First-principles data

[DFT (r2SCAN)] Ba₅O₉₆SrTa₃₆ [#5]: formation energy = -3.16 eV atom⁻¹
[vdW-DF3-opt2] GeSe₂ [#164]: total magnetic moment per atom = 0.00 μB/atom